Computed values

Within r2SCAN+rVV10, Al2VTe4 (aluminum vanadium telluride) (P-3m1) is found to have a ΔHf of -0.6 eV/atom.

LaCu5Si (C2/m) was studied in r²SCAN, where its ΔHf equals -0.2 eV/atom.

HfAl3Si (hafnium aluminum silicide) (Pmmn) was studied in r²SCAN, where its ΔHf equals -0.3 eV/atom.

Within r²SCAN, Hf2Sb (I4/mmm) is found to have a ΔHf of -0.5 eV/atom.

Within r²SCAN, the Zr-Ta-Zn compound ZrTa2Zn (P4mm) is found to have a ΔHf of -0.1 eV/atom.

Within r²SCAN, MgAlGeN3 (I-42d) is found to have a ΔHf of -1.0 eV/atom.

Within r2SCAN+rVV10, Sr2BC5 (C2) is found to have a ΔHf of -0.2 eV/atom.

Within r2SCAN+rVV10, Ga2Te (gallium telluride) (I4_1/amd) is found to have a ΔHf of -0.2 eV/atom.

Within r²SCAN, SrSiF6 (R-3m) is found to have a ΔHf of -3.8 eV/atom.

Within r²SCAN, YCoSi (yttrium cobalt silicide) (P6_3/mmc) is found to have a ΔHf of -0.6 eV/atom.

the Cs-Li-Ag-Bi compound Cs3LiAg2Bi2 (C2/m) was studied in r²SCAN, where its ΔHf equals -0.4 eV/atom.

Si2CO6 (Imma) was studied in r²SCAN, where its ΔHf equals -2.5 eV/atom.